| crystal | case | method | remark | +2/+1 CTL referenced to the 4H-SiC VBM [eV] | +2/+1 defect level measured down from the conduction-band bottom of 4H-SiC [eV] | (+2/+1) charge transition level above the VBM of amorphous SiO2 [eV] | CTL (+2/+1) depth below the a-SiO2 CBM [eV] | +1/0 CTL referenced to the 4H-SiC VBM [eV] | +1/0 defect level measured down from the conduction-band bottom of 4H-SiC [eV] |
|---|---|---|---|---|---|---|---|---|---|
| interstitial carbon near the 4H-SiC(1-100)/SiO2 interface | 0.9 Å into the 4H-SiC from interface 1, bonded to 3 C at charge +2, bonded to 3 C + 1 Si at charge -4 | HSE | one site in one model; includes a wider rearrangement of the stack; the defect moves or rebonds away from this site; this method missed its lab check | 0.54 | 2.59 | 2.69 | 4.78 | 1.58 | 1.55 |